Computed values

At the DFT (r2SCAN) level, CoMnTiHf [#216] shows an imaginary part of the interband dielectric function at 3 eV of 24 and an imaginary part of the interband dielectric function at 5 eV of 14.